With LC-ωPBE, we obtain for MnAl2TiO6 (space group R3) (-0.5% biaxial strain in the (0001) plane) (remark: not the ground state) a calculated energy gap of 8.8 eV. Calculations on CoRb₂F₄ (space group I4/mmm) (AFM stacking of FM (101) layers) with DFT (r2SCAN) yield a total magnetic moment per atom of 0.0 μB per atom. With DFT (r2SCAN), we obtain for β-HgS (space group F4̄3m) a ΔE (vs. P3m1 phase) of -1.45 meV per atom. Calculations on Ca4Ni4Pb (space group C2/m) with optB88-vdW yield a D(E) averaged from about 0.2 eV below to about 0.2 eV above EF of 0.645 states/eV per atom. With DFT (r2SCAN), we obtain for antiperovskite Sr3SnO (space group Pm-3m) (+4.5% shear strain between [110] and [001]) (remark: doubtful: the gap is so narrow that the bands may be crossed or inverted) a calculated lowest direct bandgap of 0.052 eV. Calculations on Ni₅Co₂Mn₅ (space group C2/m) with PET-OMat-S (machine-learned potential) yield a volume of 11 A^3/atom. With PBEsol+DMFT, we obtain for B2 RuTa (under an applied pressure of 3 GPa) a maximum PM-phase persistent d-shell moment of 0.229 μ_B, a largest equal-time local magnetic moment of any d shell of 1.514 μ_B and a mass enhancement m*/m of 1.179. Calculations on Fe₃PuB₂ (space group P6/mmm) with AM05 (remark: doubtful) yield a volume of 10 A^3/atom. With vdW-DF3-opt1, we obtain for WTi8 (space group I4/mmm) (remark: doubtful: it includes the strain energy of another functional's geometry) a formation energy from the elements of 0.1 eV atom⁻¹. Calculations on CuPd2In2 (space group P-3m1) with MACE-MPA-0 (machine-learned potential) yield a lowest zone-centre optic mode frequency (negative when imaginary) of 74.63 cm⁻¹. Calculations on H₂Ca₂O₃ (space group P3̄m1) (-0.8% [112̄0] uniaxial strain) with GLLB-SC yield a calculated lowest direct bandgap of 7.715 eV. Calculations on Cu₂CoMo (space group P4/mmm) with MS1 yield a D(E) averaged from about 0.2 eV below to about 0.2 eV above EF of 0.937 states/eV per atom, an average band velocity magnitude at EF of 2.753 10⁵ m/s, a spin polarization near the Fermi level of 17.79 % and a largest local magnetic moment (spin contribution) of 1.476 μ_B. With r2SCAN-L, we obtain for In₅SbAs₄ (space group I4/mmm) a formation energy from the elements of -0.1 eV atom⁻¹. With SevenNet-0 (machine-learned potential), we obtain for Sn₃Fe₃V₂ (space group Pmmm) a bulk modulus K of 126 GPa. Calculations on MgPb₅Se₃Te₃ (space group P3m1) with hybrid DFT (HSE06) yield a volume of 30 A^3/atom. Calculations on FeBaGeO₆ (space group P312) with vdW-DF-C09 yield a total magnetic moment per atom of 0.2 μB per atom. With DFT (r2SCAN), we obtain for Ni₅Fe₂W (space group I4/mmm) a total magnetic moment per atom of 0.7 μB per atom. With PBEsol+SOC, we obtain for Fe4PdPtB4 (space group P4/m) (spins alternating (001) planes) a D(E) averaged from about 0.4 eV below to about 0.4 eV above EF of 0.881 states/eV per atom, a largest local magnetic moment (spin contribution) of 1.853 μ_B, a maximum absolute site-resolved orbital moment m_orb of 0.014 μ_B and an energy difference E − E(FM start) of 55.13 meV per Fe atom. With DFT-PBEsol, we obtain for InMoMg₂O₆ (space group R3) (+1% (0001) biaxial strain) a total magnetic moment per atom of 0.1 μB per atom. Calculations on Co₄Ir (space group I4/m) with PET-OMat-S (machine-learned potential) yield a formation energy from the elements of 0.0 eV atom⁻¹. With DFT-PBEsol, we obtain for BaKP (space group F4̄3m) (remark: doubtful) an average ε∞ of 6.182 and a polarization-averaged long-wavelength refractive index of 2.486. Calculations on Sr₃GeO (space group Pnma) (+0.75% (001) biaxial strain) with DFT-PBEsol yield an electron effective mass of 0.13 m0. Calculations on AuCa₂O₂Cl (space group R3̄m) with hybrid DFT (HSE06) yield a calculated lowest direct bandgap of 4.054 eV. With PET-MAD-S 1.6+D3(BJ) (machine-learned potential), we obtain for Al₂NP (space group R3m) (-0.8% (101̄0) biaxial strain) a strain energy per atom of 1.539 meV per atom and a half-trace of the in-plane stress tensor (compression negative) of -2.176 GPa.